orthorhombic Bi3 La1 Mg1 (Pbcm, orthorhombic)
functional: r2SCAN+rVV10
band centre from the Fermi level (filled shells, Bi 6p): -2.63 eV

orthorhombic B1 F4 H4 N1 (Pnma, orthorhombic)
functional: r2SCAN+rVV10
bulk modulus: 25 GPa
expt.: bulk modulus 15.7 GPa

cubic Mo1 Nb1 W2 (F-43m, cubic)
functional: DFT-r2SCAN
interband ε2 (3 eV): 23
interband ε2 (5 eV): 25

monoclinic Ag1 Ge1 Sn2 Te4 (P2/m, monoclinic)
functional: r2SCAN+rVV10
states at the Fermi level per eV per atom of its element (Te 5p): 0.28

BaMg2PtAl (P4/mmm)
functional: DFT-r2SCAN
electrons per atom (filled shells, Ba 5p): 6.0
band centre from the Fermi level (filled shells, Ba 5p): -14.30 eV
electrons per atom (filled shells, Pt 5d): 9.3
band centre from the Fermi level (filled shells, Pt 5d): -4.11 eV
electrons per atom (filled shells, Al 3p): 2.9
band centre from the Fermi level (filled shells, Al 3p): -2.50 eV

tetragonal Ni3 Pt2 Rh1 (P4/mmm, tetragonal)
functional: DFT-r2SCAN
states at the Fermi level: 0.94 per eV per atom

monoclinic Mg2 N6 Nb3 Sc1 (C2/m, monoclinic)
functional: DFT-r2SCAN
field gradient Vzz (Mg): -0.06 ×10²¹ V/m²
field gradient's asymmetry (Mg): 0.62
quadrupole coupling size (Mg): 0.300 MHz
highest NQR line (Mg): 0.084 MHz
field gradient Vzz (Sc): 0.55 ×10²¹ V/m²
field gradient's asymmetry (Sc): 0.90

orthorhombic C2 Co1 Tb1 (Amm2, orthorhombic)
functional: DFT-r2SCAN
unscreened plasma energy of free electrons: 2.21 eV
least unscreened plasma energy over polarisations: 2.05 eV
lowest plasmon: 16.03 eV
sunlight absorbed by an opaque piece: 56 %
daylight through a 10 nm film: 39 %
width of hyperbolic range: 0.00 eV